DFT results

At the GGA-PBEsol level, a (11-20)-oriented surface of Mo$_{2}$CoNi$_{2}$Si$_{4}$ in P-3m1, #164 (7.5 Å thick film) shows an electron work function of 4.52 eV.
At the HSE06 level, a (010)-oriented surface of Sc$_{6}$NiGa$_{5}$ in Cmmm, #65 (6.9 Å thick film) (remark: doubtful: the result may have an error that comes from the set-up or the analysis) shows an electron work function of 4.27 eV.
At the LDA level, a (110)-oriented surface of TiTaNbIr in F-43m, #216 (11.2 Å thick film) shows an electron work function of 4.16 eV.
At the GGA-PBEsol level, the $\mathrm{Bi_{V}}$ defect in a sheet of VPdTe$_{4}$ (1 out of 6) shows an electron work function of 4.64 eV.
At the GGA-PBEsol level, the (110) surface of Ba2SrMg in P4mm (15.0 Å film) shows an electron work function of 2.56 eV.
At the r²SCAN+D3(BJ) level, a (11-20)-oriented surface of Ti$_{2}$NAs in R3m, #160 (9.4 Å thick film) shows an electron work function of 4.20 eV.
At the HSEsol level, a (100)-oriented surface of Mo$_{8}$Cr in I4/mmm, #139 (9.3 Å thick film) shows an electron work function of 4.04 eV.
According to HSE06, a (11-20)-oriented surface of Eu (europium) in P6$_{3}$/mmc, #194 (11.4 Å thick film) has an electron work function of 2.69 eV. Measurements on Eu (bcc, Im-3m) find a work function of 2.5 eV.